According to r2SCAN, monoclinic WZn in P21/m has an energy of formation of 0.2 eV per atom.

According to r2SCAN, cubic Pd3Zn in Pm-3m has a mean Fermi velocity of 3.717 10⁵ m/s.

According to HSE06, orthorhombic Na3BaCa2P2Sb in Amm2 has a calculated band gap of 1.4 eV.

At the HSE06 level, cubic W3Hg in Pm-3n (constrained to the Ta3Hg lattice) shows a density of states within about 0.2 eV of the Fermi level of 0.232 states/eV per atom.

According to PET-OMAD-S (machine-learned potential), hexagonal AuZnIn2 in P63/mmc (remark: without LO-TO splitting) has a top optical phonon of 183 cm⁻¹.

According to r2SCAN, rhombohedral CaPdAgGa in R3m has a resistivity times mean free path, ρλ (in the basal plane) of 8.418 10⁻¹⁶ Ω m² and a resistivity times mean free path, ρλ (along c) of 20.65 10⁻¹⁶ Ω m².

At the r2SCAN level, monoclinic ordered InP0.4As0.4Sb0.2 in Cm shows a volume of 29 Å³ per atom.

According to PBEsol, orthorhombic Fe2CoPd in Cmmm has a density of 9.511 g/cm³, a mean distance to the nearest neighbour of 2.570 Å, a lattice constant a of 5.181 Å, a lattice constant b of 7.216 Å, a lattice constant c of 2.588 Å and a mean distance from the Co site to its 12 nearest neighbours of 2.577 Å.